{"formula": "Cu(100) surface alloy with 25 at.% Co in the outermost layer", "xc": "r²SCAN+rVV10", "remark": "the added element's arrangement is assumed", "electron work function [eV]": 4.60}
{"formula": "Ni2Si", "sg": "Pnma", "case": "(110) surface, outer planes as cut: Si/Ni/Ni/Ni at depths of 0.0/0.1/0.5/0.8 Å, axes: 5.0 × 3.7 × 7.0 Å", "xc": "optB88-vdW//rev-vdW-DF2", "remark": "not checked against measurements", "electron work function [eV]": 5.06, "measured": "Ni2Si (Pnma): work function = 4.9 eV"}